When PbGe15O32 (Cmmm) is calculated with DFT-HSE06, the computed electronic band gap E_g with SOC included is 3.29 eV.
When SrLa4AcGa5HfO18 (P3) is calculated with DFT-HSE06, the computed electronic band gap E_g with SOC included is 5.54 eV.
We ran DFT-HSE06 on Sr2La10Ga10HfSiO36 (P3) and found that its computed electronic band gap E_g with SOC included is 5.53 eV.